First-principles data

* ordered Hf₀.₅Zr₀.₅C [R3̄m], B incorporated on the C sublattice (B(C)), 1 in every 32 substituted: r2SCAN (remark: doubtful) substitutional energy 1.49 eV
* AsSbSe₃ [Pnma], Sn incorporated on the Sb sublattice (Sn(Sb)), 1 in every 8 substituted: SevenNet-l3i5 (machine-learned potential) (remark: doubtful: it includes the strain energy of another functional's geometry) substitutional energy -0.09 eV
* ordered In₀.₅Al₀.₅P₀.₅As₀.₅ [P3m1], Zn incorporated on the Al sublattice (Zn(Al)) (site 1 of 3), 1 in every 9 substituted: PBEsol substitutional energy 1.06 eV
* ordered Ge₀.₇₅Si₀.₂₅O₂ [C2], Al incorporated on the Ge sublattice (Al(Ge)) (site 2 of 2), 1 in every 6 substituted: PBE (remark: doubtful: it includes the strain energy of another functional's geometry) substitutional energy -1.47 eV
* Ti6BSn2 [P-62m], Sb substituting for Sn, 1 in 6: SevenNet-l3i5 (machine-learned potential) substitutional energy -0.54 eV
* WSSe [P6̄m2], Nb incorporated on the W sublattice (Nb(W)) (next to 6 S), 1 in every 8 substituted: optB88-vdW (remark: doubtful: it includes the strain energy of another functional's geometry) substitutional energy -0.96 eV
* lanthanum copper silicide LaCu₂Si₂ [I4/mmm], Ga incorporated on the Si sublattice (Ga(Si)), 1 in every 10 substituted: revPBE+D3(BJ) (remark: doubtful: it includes the strain energy of another functional's geometry) substitutional energy 0.39 eV
* HfTaSe₃Te [Pm], S incorporated on the Se sublattice (S(Se)) (site 4 of 6), 1 in every 12 substituted: PBE+D3(BJ) substitutional energy -0.55 eV
* Rb3As [P63/mmc], S substituting for As, 1 in 6: r2SCAN substitutional energy -1.31 eV
* cubic GaP, Si incorporated on the P sublattice (Si(P)), 1 in every 16 substituted: BLYP (remark: doubtful: it includes the strain energy of another functional's geometry) substitutional energy 1.63 eV
* Ga3AlO6 [Cm], Pb substituting for Ga (site 2 of 3), 1 in 9: PBE substitutional energy 4.14 eV
* aluminum boride AlB₂ [P6/mmm], Pb incorporated on the Al sublattice (Pb(Al)), 1 in every 18 substituted: PET-OMat-S (machine-learned potential) substitutional energy 5.07 eV
* ordered In₀.₅Ga₀.₅S [P6₃mc], Zn incorporated on the In sublattice (Zn(In)), 1 in every 8 substituted: LDA (remark: doubtful: it includes the strain energy of another functional's geometry) substitutional energy 0.58 eV
* ordered Cd₀.₈Hg₀.₂S [Cm], Cl incorporated on the S sublattice (Cl(S)) (site 3 of 5), 1 in every 15 substituted: LDA (remark: doubtful: it includes the strain energy of another functional's geometry) substitutional energy 0.24 eV
* zinc blende AlN, C incorporated on the N sublattice (C(N)), 1 in every 27 substituted: PBE (remark: doubtful: it includes the strain energy of another functional's geometry) substitutional energy 4.71 eV
* tantalum niobium vanadium nitride TaNbVN₃ [P3m1], S incorporated on the N sublattice (S(N)) (next to 3 Ta and 3 V), 1 in every 12 substituted: PBE (remark: doubtful: it includes the strain energy of another functional's geometry) substitutional energy 1.96 eV